Calculated properties

r2SCAN run on InP in F-43m, in shear on (111) along [-1-12], other stresses relaxed (remark: past the first instability in r2SCAN) finished: length of the most stretched In–P bond at 31.5% shear strain = 2.696 Å, length of the most stretched In–P bond at 35% shear strain = 2.736 Å, length of the most stretched In–P bond at 36.8% shear strain = 2.760 Å, length of the most stretched In–P bond at 38.5% shear strain = 2.785 Å